Calculated properties

At the r2SCAN+rVV10 level, Sn-site Mg in free-standing 1T-SnS2 single layer (remark: one charge is never the lowest in HSE06 (negative U); such values missed their lab check) shows a transition level above valence band (0/-1) of 1.54 eV, a transition level below conduction band (0/-1) of 0.41 eV, a transition level relative to the vacuum level (0/-1) of -5.57 eV, a transition level above valence band (-1/-2) of 1.28 eV, a transition level below conduction band (-1/-2) of 0.67 eV and a transition level relative to the vacuum level (-1/-2) of -5.83 eV.
According to LDA, Sc-substituted polar orthorhombic HfO2 with Sc on 6.25% of cation sites and 1.56% of the O sites vacant to compensate it (stress-free, one quasi-random Hf30Sc2O63 cell, uniform polarization reversal through the tetragonal structure) (remark: not checked against measurements) has a switching barrier of 59.3 meV per formula unit, an energy of the reversed state relative to the start, with the dopants left in place of 5.2 meV per formula unit and a spontaneous polarization (half the charge switched along c) of 53.0 μC/cm².
According to HSE06 on r2SCAN geometries, an In atom (bonded to 5 O; to 4 O without the defect; 3.97 Å from the defect) at an O vacancy holding one H (charge +1; as H on metal; the missing O was bonded to 2 In and 1 Zn; nearest metals In at 2.0 Å, Zn at 2.1 Å, In at 2.2 Å, In at 3.1 Å and Zn at 3.7 Å) in amorphous InZnO_x (In/Zn = 1/1) (remark: such values missed their lab check, which had only other elements; a learned potential made the glass) has a quadrupole coupling C_Q of ¹¹⁵In of -313 MHz.
According to r2SCAN+rVV10, the band of the antisymmetric Hf-O stretch of O bonded to two Hf (mixed with the motion of the slab's own bonds; one mode per cell) at the reacting site after the step Hf-O-H* + HfCl4 → Hf-O-HfCl3* + HCl (earlier: HfCl4 binds at O-H and loses Cl as HCl, then H2O replaces the grafted group's Cl with OH, releasing HCl (three times)) on α-cristobalite SiO2(101) with a single-silanol density of 4.9 nm⁻² (1.6 nm² cell) (remark: the product may have lower forms; less sure, as it couples to atoms that were held) has a share of the named motion in the band of 29 %.
According to rev-vdW-DF2, CCN on the mixed aluminum/nickel-terminated NiAl (110) surface has a net Bader charge on the adsorbate of -1.55 e, a work function change on adsorption (one adsorbate per 0.94 nm²) of 1.13 eV and a highest harmonic wavenumber of the adsorbate of 2114 cm-1.
According to LAK on r2SCAN geometries, an O atom (bonded to 2 Ga and 1 Zn; 3.67 Å from the defect) at interstitial H (charge +1; as a hydroxyl; nearest metals Ga at 2.4 Å, Zn at 2.5 Å, Ga at 2.7 Å, Ga at 2.8 Å and Zn at 2.8 Å) in amorphous Ga-Zn oxide (Ga:Zn = 2:1) (remark: such values missed their lab check; a learned potential made the glass; the sign means little, as η is near 1) has a quadrupole coupling C_Q of ¹⁷O of -5.12 MHz.
At the r2SCAN+rVV10 level, the tetragonal (P42/nmc) phase of Hf0.5Zr0.5O2 doped with Sc on 6.25% of cation sites, with 1.56% of the O sites vacant for charge compensation (clamped to the polar phase's (111) plane at -1% biaxial strain, in its own lowest orientation, one quasi-random Hf15Zr15Sc2O63 cell) shows a density of 8.064 g/cm³ and an effective polar phonon frequency of 209 cm-1.
At the r2SCAN + a Boltzmann size-effect model level, CrB-type ZrAl ((110) top surface, current along [001], single crystal with fully diffuse surfaces) (remark: not checked against measurements; its bulk resistivity comes from a calculation that missed its lab check) shows a thin-film resistivity at 295 K (5 nm thick) of 58.8 μΩ cm, a thin-film resistivity at 295 K (10 nm thick) of 50.5 μΩ cm and a thin-film resistivity at 295 K (20 nm thick) of 46.2 μΩ cm.
According to r2SCAN+rVV10//rev-vdW-DF2, the surface reaction Al(CH3)2Cl_ads → Al(CH3)Cl_ads + CH3_ads at the Al-terminated (001) surface of θ-CuAl2 (remark: the same calculation in rev-vdW-DF2 missed its lab check) has an activation barrier from the adsorbed reactant of 0.31 eV and an energy of the transition state relative to the gas-phase reactant of -1.14 eV.
According to PBE0-D3(BJ), the gas-phase reaction Hf(NMe2)3(OPh) → Hf(NMe2)3 + OPh (remark: not checked against measurements) has a bond dissociation enthalpy at 298 K of 430.7 kJ/mol and a reaction entropy at 298 K and 1 bar of 170 J/(mol K).
According to ωB97X-D3(BJ), the product complex of the gas-phase reaction Zr(N(CH3)2)4 + Si(OH)(NH2)3 → Zr(OSi(NH2)3)(N(CH3)2)3 + HN(CH3)2 (singlet; second reactant: a molecular model of a silanol on nitride; surface modeled: silicon nitride) has an entropy at 298 K and 1 bar relative to the separated reactants of -208.3 J/(mol K) and a total Hirshfeld charge on the first reactant's atoms of 0.17 e.
According to r2SCAN+rVV10, the reaction CF3C2H4SH → C3H4F3S* + H* (by C-H scission) on bare Mo(110) (1.12 nm² cell) has a C-H distance at the transition state (a bond that the reaction breaks) of 1.51 Å and a lower bound on the transition state's imaginary frequency of 1048 cm-1.